Simulation summary

compound; case; theory; remark; result
surface reaction CH3CH(CH3)NC(CH2)NCH(CH3)CH3_ads → CH3CH(CH3)NCCH2_ads + CH3CH(CH3)N_ads on NiSi2(111), Si termination; -; RPBE//rev-vdW-DF2; -; activation barrier from the adsorbed reactant 0.77 eV
reaction IrCp(CO)* → Ir(Cp)* + CO* on Al/Ir-terminated IrAl(110); -; rev-vdW-DF2; this method missed its lab check; activation barrier from the adsorbed reactant 0.12 eV
decomposition of SiClI2* into SiClI* and I* over the Mo/Si-terminated (110) facet of MoSi2 in its tetragonal phase; -; optB88-vdW//rev-vdW-DF2; "the same calculation in rev-vdW-DF2 missed its lab check; further bonds break past the saddle; the top lies below the separated reactants or products"; activation barrier from the adsorbed reactant 0.11 eV
elementary step SiCl2I* + * → SiClI* + Cl* on Mo3Si(110) with Si termination; -; RPBE//rev-vdW-DF2; -; activation barrier from the adsorbed reactant 0.37 eV
reaction SiI* → I* + Si* on Si-terminated TiSi(210) (axes b < c < a); -; RPBE//rev-vdW-DF2; -; activation barrier from the adsorbed reactant 0.11 eV
dissociation step AlH(N(CH3)2)(ad) → AlH(ad) + N(CH3)2(ad) on the W(110) slab; -; RPBE//rev-vdW-DF2; -; activation barrier from the adsorbed reactant 0.66 eV
the reaction Ti(CH3)2(Cp)* → Ti(CH3)(Cp)* + CH3* on Al-terminated Al3Ti(110); -; r2SCAN+rVV10//rev-vdW-DF2; "the same calculation in rev-vdW-DF2 missed its lab check; may include the slab's own magnetism"; activation barrier from the adsorbed reactant 0.11 eV
the reaction SiH2F* → SiH2* + F* on Rh(211); -; rev-vdW-DF2; "this method missed its lab check; a bond is so stretched that an adsorbate may be little more than its pieces; only an estimate, as no saddle converged"; activation barrier from the adsorbed reactant 1.15 eV
elementary step CH3NH2* + * → CH2NH2* + H* on TaSi2(10-12) with Si termination; -; rev-vdW-DF2; this method missed its lab check; "activation barrier from the adsorbed reactant 1.35 eV; energy of the transition state relative to the gas-phase reactant 0.30 eV"
reaction AlH2(acac)* → AlH(acac)* + H* on Ru(0001); acac: acetylacetonate; r2SCAN+rVV10//rev-vdW-DF2; the same calculation in rev-vdW-DF2 missed its lab check; "activation barrier from the adsorbed reactant 0.07 eV; energy of the transition state relative to the gas-phase reactant -3.96 eV"
the reaction Mo(CH2CHCH2)Cp(CO)2* → Mo(CH2CHCH2)(CO)2* + (Cp)* on Mo(321); -; r2SCAN+rVV10//rev-vdW-DF2; "the same calculation in rev-vdW-DF2 missed its lab check; the barrier may be far too high, as the path may not begin at the reactant's lowest pose"; "activation barrier from the adsorbed reactant 1.09 eV; energy of the transition state relative to the gas-phase reactant -5.27 eV"
surface reaction Ta(CH2)(CH3)2Cl2_ads → Ta(CH3)2Cl2_ads + CH2_ads on Al3Ta(110), Al termination; -; optB88-vdW//rev-vdW-DF2; the same calculation in rev-vdW-DF2 missed its lab check; activation barrier from the adsorbed reactant 0.39 eV
elementary step RuF2* + * → RuF* + F* on RuAl(100) with Al termination; -; RPBE//rev-vdW-DF2; "the barrier may be too low, as DFT didn't follow the whole path; an earlier saddle may be higher"; activation barrier from the adsorbed reactant 0.09 eV
scission of surface-bound CHCCCH2CHC into surface-bound CCHCH2CC and CH on Ir(111); -; RPBE//rev-vdW-DF2; -; activation barrier from the adsorbed reactant 1.26 eV
the reaction TiBr4* → TiBr3* + Br* on Si-terminated C49-TiSi2(021) (axes a < c < b); -; rev-vdW-DF2; "this method missed its lab check; DFT didn't follow the whole path"; "activation barrier from the adsorbed reactant 0.06 eV; energy of the transition state relative to the gas-phase reactant -0.48 eV"
the reaction CoO(iPr-amd)* → CoO* + iPr-amd* on Co(0001); iPr-amd: N,N'-diisopropylacetamidinate; optB88-vdW//rev-vdW-DF2; the same calculation in rev-vdW-DF2 missed its lab check; activation barrier from the adsorbed reactant 0.94 eV